α-quartz SiO2 [No. 154], C replacing O complexed with Mg replacing Si, charge -1, spin 1/2, about C1 symmetry, nucleus: O with 1 C at 1.40 Å and 1 Si at 1.60 Å, 1.4 Å from the atom with the most spin by r²SCAN on HSE06 geometries (remark: in a test radical the isotropic part was over 25% off the all-electron value) -> a_iso(¹⁷O) -25.8 MHz, anisotropic ¹⁷O hyperfine coupling constant b (A∥ = a + 2b) -16.4 MHz